Simulation summary

| Crystal | Symmetry | Functional | Number density of carriers of each sign without doping at 600 K [per cm³] | Number density of carriers of each sign without doping at 900 K [per cm³] |
|---|---|---|---|---|
| Cu2HgSiSe4 | Pmn2_1 | HSE06 + spin-orbit coupling | 9e+14 | 5.2e+16 |